DFT results

D019 Fe3Sn (P63/mmc), transition: Curie | r2SCAN linear response, Monte Carlo | linear-response Curie temperature TC 1321 K; vs observed: Curie temperature = 743 K